Calculated properties

| compound | symmetry | system | functional | remark | result |
|---|---|---|---|---|---|
| Rb2TaSBr5 | #107 | - | TPSS | doubtful | hole mass (harmonic mean over directions) 1.456 m_e |
| tetragonal rutile SnO2 | - | - | WC | - | hole mass (harmonic mean over directions) 1.391 m_e |
| C8H4N2 | #14 | at 1.5 GPa | rVV10 | - | hole mass (harmonic mean over directions) 1.411 m_e |
| SOI2 | #11 | on the lattice of SOBr2 | PBEsol+D3 | doubtful | hole mass (harmonic mean over directions) 0.727 m_e |
| ordered BaAl1.5In0.5O4 | #143 | - | DFT (PBEsol) | doubtful | hole mass (harmonic mean over directions) 2.815 m_e |
| CH3N3O2Se | P-1 | - | HISS | doubtful | hole mass (harmonic mean over directions) 3.489 m_e |
| CTe2 | #60 | - | DFT (r2SCAN) | - | hole mass (harmonic mean over directions) 0.485 m_e |
| C6H8N10O10 | #2 | +0.5% biaxial strain in the (001) plane | r2SCAN+D3(BJ) | doubtful: the cell may not be fully relaxed | hole mass (harmonic mean over directions) 2.673 m_e; energy relative to the unstrained cell 0.069 meV/atom |